We ran rVV10 on MnCoS2 (P-4m2) and found that its second-order elastic constant C13 is 23.95 GPa, its second-order elastic constant C33 is 38.69 GPa, its second-order elastic constant C44 is 9.72 GPa and its Voigt-Reuss-Hill Poisson ratio ν_VRH is 0.279.

When LaBiO2I2 (P4mm, #99) is calculated with rVV10, the second-order elastic constant C13 is 19.32 GPa, the second-order elastic constant C33 is 30.68 GPa, the second-order elastic constant C44 is 12.08 GPa and the Voigt-Reuss-Hill Poisson ratio ν_VRH is 0.266.